α-cristobalite SiO2(101) surface with a single-silanol density of 4.9 nm⁻², reaction O-H* + Ni(iPr-amd)2 → O-Ni(iPr-amd)* + HiPr-amd (first ligand exchange; iPr-amd = N,N'-diisopropylacetamidinato), slab model with a 1.63 nm² lateral cell / rev-vdW-DF2//r2SCAN+rVV10 (remark: r2SCAN+rVV10 missed its lab check on barriers; a spin crossing wasn't calculated; the path was followed in a higher electronic state; the saddle covers only part of the step) / activation energy from the adsorbed state 0.48 eV / transition-state energy relative to the separated reactants -1.43 eV / ΔE‡_rev (adsorbed products) -0.08 eV / overall activation energy, largest rise from any state to a later one, with desorption included 1.43 eV